{"formula": "wurtzite BeTe (101̄0) surface", "case": "atoms: as cut, against: CdTe", "xc": "band alignment (HSE06, as a correction to r2SCAN+rVV10)", "E_CBM − E_CBM(CdTe) at the HSE06 level [eV]": 1.90, "HSE06 VBO for holes coming from CdTe [eV]": -0.57, "HSE06 min(CBO, VBO) vs. CdTe [eV]": -0.57}